First-principles data

- Ca₂ZnN₂ in I4/mmm: PBEsol (remark: without LO-TO splitting) highest phonon wavenumber at q = 0 (without LO–TO splitting) 679 1/cm